Relaxed structures from a DFT study of these cases:
- N on Si's site with added H near the interface of Si4O5N2 on Si(001)
- N on Si's site near the interface of Si4O5N2 on Si(001)

They can include metastable forms and reference structures, such as a clean host or a free molecule. Learned potentials proposed many of the starting structures, and made any amorphous part.

A periodic cell (H7N23O54Si153, charge -2), relaxed in HSE06:
237
Lattice="11.5491 0 0 0 11.5491 0 -0.5436 -0.5228 28.8671" pbc="T T T"
O 10.904 7.284 0.155
O 3.279 11.326 0.329
O 0.376 11.362 0.32
Si 10.284 11.423 0.523
Si 9.292 3.831 0.574
O 5.123 6.034 0.604
Si 4.919 11.25 0.629
Si 2.186 3.568 0.667
Si 4.553 7.545 0.671
Si 5.17 3.292 0.837
Si 9.465 7.45 1
Si 2.256 7.597 1.043
Si 1.827 11.361 1.137
Si 9.548 1.792 1.834
O 5.54 8.084 1.844
Si 5.447 5.247 2.049
Si 1.783 5.531 2.043
Si 9.538 9.581 1.973
Si 5.458 1.459 2.137
Si 1.823 1.839 2.248
Si 9.364 5.519 2.225
Si 5.51 9.671 2.3
Si 1.797 9.436 2.399
Si 7.556 1.726 3.268
Si 11.335 1.873 3.434
Si 7.37 5.613 3.416
Si 11.384 5.57 3.436
Si 7.595 9.661 3.398
Si 3.633 5.57 3.525
Si 11.316 9.467 3.534
Si 3.681 1.732 3.648
Si 3.67 9.577 3.756
Si 7.459 3.658 4.732
Si 7.472 7.618 4.711
Si 7.557 -0.056 4.828
Si 11.331 7.508 4.827
Si 11.337 11.46 4.805
Si 3.677 3.696 4.933
Si 11.346 3.725 4.876
Si 3.676 7.524 4.891
Si 3.619 -0.091 5.071
Si 9.377 7.548 6.145
Si 5.636 -0.111 6.24
Si 9.444 -0.088 6.209
Si 1.718 3.701 6.246
Si 5.621 3.69 6.236
Si 9.364 3.728 6.16
Si 1.71 7.547 6.202
Si 5.619 7.569 6.201
Si 1.643 -0.102 6.274
Si 9.41 9.491 7.524
Si 1.694 1.803 7.623
Si 5.601 1.783 7.61
Si 9.423 1.829 7.565
Si 1.714 5.642 7.591
Si 5.615 5.646 7.578
Si 9.352 5.651 7.552
Si 1.685 9.485 7.555
Si 5.588 9.494 7.573
Si 3.649 1.77 8.933
Si 11.298 5.632 8.901
Si 3.664 5.67 8.941
Si 3.623 9.507 8.898
Si 7.507 9.507 8.935
Si 11.322 9.493 8.911
Si 7.52 1.799 8.951
Si 11.325 1.795 8.956
Si 7.481 5.701 9.003
Si 11.313 7.568 10.242
Si -0.183 -0.141 10.305
Si 3.624 -0.144 10.298
Si 7.521 -0.125 10.315
Si 3.661 3.703 10.266
Si 7.497 3.725 10.288
Si 11.348 3.713 10.289
Si 3.602 7.619 10.305
Si 7.414 7.655 10.385
Si 5.562 -0.092 11.63
Si 1.745 3.67 11.638
Si 9.419 3.653 11.625
Si 5.574 3.761 11.64
Si 1.644 7.622 11.642
Si 9.422 7.62 11.627
Si 9.454 -0.17 11.68
Si 1.726 11.304 11.697
Si 5.448 7.846 11.773
Si 9.456 5.626 12.848
Si 1.722 5.628 12.933
Si 5.494 5.782 12.855
Si 1.742 1.732 13.017
Si 9.442 1.748 13.046
Si 5.55 1.821 12.991
Si 1.996 9.424 13.098
Si 9.505 9.481 13.094
Si 5.572 9.824 13.332
Si 7.483 5.785 14.043
Si -0.226 5.428 14.246
Si 3.652 5.725 14.311
Si -0.032 9.398 14.3
Si -0.171 1.668 14.418
Si 7.477 1.711 14.361
Si 3.657 1.861 14.407
Si 7.615 9.644 14.504
N 4.604 10.277 14.588
Si 7.325 3.845 15.266
Si -0.117 7.366 15.507
Si 3.988 -0.126 15.61
Si 7.504 7.559 15.588
H 3.568 8.733 15.61
Si 3.587 3.836 15.711
Si -0.282 3.568 15.801
Si -0.106 11.256 15.772
Si 7.684 -0.023 16.049
Si 3.679 7.329 16.053
Si 9.065 3.848 16.73
Si 9.48 7.069 16.74
Si 5.624 4.416 16.779
Si 1.929 -0.006 16.88
H 2.032 1.498 16.943
Si 1.662 4.307 17.043
Si 1.615 6.76 16.973
Si 5.783 6.751 16.971
Si 5.627 -0.024 17.291
Si 9.741 -0.061 17.424
N 9.307 5.413 17.402
O 8.312 2.765 17.787
O 5.39 10.115 18.188
O 6.031 3.924 18.336
O 1.334 7.749 18.273
N 9.769 7.619 18.39
O 9.514 10.226 18.438
O 10.262 1.097 18.509
N 5.69 1.326 18.462
O 1.983 3.648 18.526
O 6.312 6.928 18.527
Si 6.915 2.592 18.609
Si 9.718 6.002 18.925
Si 1.88 -0.106 19.261
Si 9.415 8.931 19.388
O 11.141 5.444 19.468
O 3.433 8.646 19.523
Si 4.449 9.922 19.508
N 3.584 -0.125 19.61
Si 1.829 8.333 19.678
Si 4.562 1.292 19.787
N 1.074 1.433 19.89
Si 7.175 7.058 19.878
Si 10.902 1.281 19.995
Si 1.933 2.99 19.999
N 7.831 8.663 20.001
N 1.22 9.955 20.028
O 7.422 2.324 20.122
N 8.516 5.923 20.126
N 3.491 2.493 20.569
O 1.399 7.068 20.711
O 10.404 9.006 20.734
O 7.564 -0.316 20.824
Si 0.47 5.679 20.811
O 5.425 9.677 20.781
O 10.641 -0.035 20.889
O 10.191 2.45 20.89
O 1.331 4.255 20.95
H 6.197 6.851 20.953
Si 7.024 9.726 21.045
Si -0.064 10.168 21.143
Si 7.058 1.177 21.227
N 5.381 1.147 21.353
Si 9.039 5.628 21.719
N 10.771 5.858 22.033
H 2.92 0.485 22.09
Si 3.884 1.587 22.059
Si 9.283 2.639 22.238
O 8.674 4.13 22.204
O 8.017 1.637 22.448
O 8.108 6.649 22.579
O 7.308 9.232 22.583
O 0.561 10.349 22.651
Si 7.225 7.786 23.299
O 5.637 7.402 23.371
O 3.944 2.032 23.636
O 10.182 2.421 23.561
H 1.298 4.776 23.715
Si 10.958 6.153 23.716
O 10.787 7.736 24.079
Si 1.01 10.871 24.139
H 7.078 4.368 24.347
N 0.853 5.453 24.318
O 3.228 8.063 24.342
O 2.507 -0.069 24.371
O 9.65 5.528 24.466
O 0.046 0.521 24.617
Si 4.711 7.496 24.692
Si 3.58 1.037 24.905
Si 10.489 1.645 24.935
N 7.819 7.741 24.911
N 0.88 9.466 25.112
N 7.113 4.943 25.175
Si 8.382 6.087 25.309
Si 10.906 8.743 25.347
O 4.905 0.259 25.421
O 4.612 6.016 25.382
Si 2.193 8.481 25.541
O 9.783 9.894 25.467
O 9.214 0.901 25.604
N 5.369 8.612 25.824
O 11.007 2.752 25.985
Si 1.34 5.535 25.968
Si 7.05 8.826 26.027
N 7.263 10.549 26.033
O 3.042 1.953 26.126
Si 5.742 5.136 26.177
O 1.81 7.06 26.222
Si 8.894 11.006 26.261
O 2.471 4.46 26.391
O 2.952 9.361 26.648
Si 5.913 -0.091 26.659
O 10.899 7.898 26.72
N 5.095 3.671 26.803
N 8.869 6.165 26.933
Si 3.399 3.285 27.017
N -0.009 5.238 27.003
Si 4.443 9.091 27.178
O 6.456 1.29 27.31
Si -0.41 3.598 27.348
O 6.302 6.022 27.425
Si 10.457 6.502 27.423
O 7.446 8.376 27.541
Si 6.059 2.743 27.945
Si 7.631 6.797 27.943
N 5.078 10.531 27.884
O 9.21 11.016 27.853
O 0.702 2.838 28.222
O 4.357 7.886 28.229
O 9.861 3.577 28.301
O 7.416 3.418 28.497
H 1.199 7.303 28.55
N 3.174 2.993 28.727
